DFT results

| Formula | Space group | System | Functional | Remark | Result |
|---|---|---|---|---|---|
| amorphous-phase In2O3 | - | O atom (neighbours In at 2.04 Å (which has 4 O), In at 2.08 Å (6 O), In at 2.15 Å (5 O); 2.31 Å from the defect) at an O vacancy (charge 0; the missing O was bonded to 4 In; nearest metals In at 1.8 Å, In at 2.0 Å, In at 2.6 Å, In at 3.0 Å and In at 3.7 Å) | r2SCAN with half a core hole | such values missed their lab check; a learned potential made the glass; it may ionize in a larger cell | O K-edge onset energy relative to that of the same atom in the defect-free cell -0.60 eV; change in oxygen K-edge X-ray absorption centroid energy from that of the same atom without the defect -0.55 eV |
| an O vacancy with added 2 H near the interface of amorphous Al2O3 on amorphous InGaZnO4 | - | 0.7 Å into the amorphous InGaZnO4 from interface 2 | HISS | one site in one model; a lower structure may be missing; the passivant doesn't stay bonded at the defect; an unsure charge correction; its depth differs with its charge; not checked against measurements | passivation reaction energy referenced to H2 molecules, with the Fermi level at mid-gap of amorphous InGaZnO4 (negative = exothermic) -4.52 eV |
| t-HfO2 (112) slab in vacuum (P42/nmc, 7 cation layers) | - | indexed on a 3.6 × 3.6 × 5.2 Å cell, bare | r2SCAN+rVV10 | not checked against measurements; the film left that phase as it relaxed, and what it became depends on the search | ⟨M–O⟩ bond length of 2-coordinated O at the lower-vacuum-level termination 2.01 angstrom; mean net Bader charge of O with 2 nearest-neighbor cations at the face with the lower E_vac -1.26 e; ⟨M–O⟩ bond length of 3-coordinated O at the lower-vacuum-level termination 2.10 angstrom; mean net Bader charge of O with 3 nearest-neighbor cations at the face with the lower E_vac -1.31 e |
| vacant O site near the interface of (001)-oriented monoclinic HfO2 on amorphous SiO2 | - | 2.2 Å into the amorphous SiO2 from interface 1, total charge 0, reaction: Si-Si + H2 → Si-H + H-Si | r²SCAN | one path at one site in one model; an end point may not be fully relaxed; may include a change elsewhere in the stack; the path dips below its end; not checked against measurements | EFS − E(site⁰) − E(H2, gas) -0.61 eV |
| unsupported (010) nanosheet comprising 6 cationic layers of antipolar Pbca-Hf0.5Zr0.5O2 | - | indexed on a 10.0 × 5.2 × 5.1 Å cell, Hf and Zr in alternate planes, with 2 H2O taken up on each face per 51 Å² cell | r2SCAN+rVV10 | not checked against measurements; sensitive to the arrangement of H; the k-mesh can miss a band edge | bulk-based electron affinity of the surface with the higher vacuum level 2.87 eV; EA (bulk band edge, lower-vacuum-level surface) 2.61 eV |
| wurtzite AlN with Be on 16.7% of the cation sites and Hf on 16.7% of the cation sites | - | stress-free, one quasi-random Al32Be8Hf8N48 cell, lowest unconstrained path found for polarization reversal in 48 formula units | HSE06 on r2SCAN+rVV10 geometries | - | theoretical VBM–CBM gap (at the transition state) 3.7 eV |
| rutile (TiO2) | - | Pd interstitial defect, in the growth that favours it most, with chemical potentials relative to the elements of 0 eV for Pd | r2SCAN with HSE06 band edges | a lower state may be missing; not checked against measurements | defect formation energy of the +4 charge state for EF at the valence band edge -4.86 eV; defect formation energy of the +3 charge state for EF at the valence band edge -3.07 eV; defect formation energy of the +2 charge state for EF at the valence band edge -1.10 eV; defect formation energy of the +1 charge state for EF at the valence band edge 1.53 eV; defect formation energy of the 0 charge state for EF at the valence band edge 4.15 eV |
| a-In–Ga–Zn–O with cation ratio In:Ga:Zn = 2:1:3 | - | In atom (bonded to 6 O; to 5 O without the defect; 3.40 Å from the defect) at an O vacancy holding two H (charge 0; as two H on metals; the missing O was bonded to 1 In, 1 Ga and 2 Zn; nearest metals Ga at 1.9 Å, Zn at 2.1 Å, Zn at 2.1 Å, In at 2.4 Å and Zn at 3.3 Å) | LAK on r2SCAN geometries | such values missed their lab check, which had only other elements; a learned potential made the glass | ¹¹⁵In nuclear quadrupole coupling constant (C_Q) 396 MHz |
| 4H-SiC | P63mc | Cd on Si's site, on the hexagonal site of Si, net spin 2 μB at charge 0 and 1 μB at charge -1 | HSE06 | - | acceptor ionization energy (0/−) 0.93 eV; Ec − ε(0/−) 2.21 eV |
| gaseous Al(SMe) | - | name: (methanethiolato)aluminium | ωB97M-V//ωB97X-D3(BJ) | not checked against measurements | adiabatic ionisation potential (AIP) 8.24 eV |
| beta-Si3N4 | - | Ti-on-Si substitution, charge -1, spin 1/2, about Cs symmetry, nucleus: Ti with 4 N at 1.93 to 1.99 Å, part of the defect and with the most spin | HSE06 | transition-metal guests' couplings missed their lab check; much of the isotropic part may be the PAW potential's error; the orbital term is left out, and may be large | isotropic part of the ⁴⁷Ti hyperfine tensor 34.6 MHz |
| a-In–Ga–Zn–O with cation ratio In:Ga:Zn = 1:3:2 | - | O atom (neighbours Ga at 1.85 Å (which has 3 O), Zn at 1.91 Å (5 O), Ga at 2.15 Å (5 O), In at 2.28 Å (6 O); 3.18 Å from the defect) at an O vacancy holding one H (charge 0; as H on metal; the missing O was bonded to 2 Ga and 1 Zn; nearest metals Ga at 1.8 Å, Ga at 1.9 Å, Zn at 2.6 Å, Ga at 3.5 Å and Zn at 3.6 Å) | LAK on r2SCAN geometries | not checked against measurements; a learned potential made the glass; this form is never the stable one in HSE06 | isotropic ¹⁷O hyperfine constant a_iso -48.6 MHz; smallest-magnitude ¹⁷O A-tensor principal component -38.6 MHz; principal ¹⁷O hyperfine coupling constant of intermediate magnitude -38.8 MHz; largest-magnitude ¹⁷O A-tensor principal component -68.4 MHz |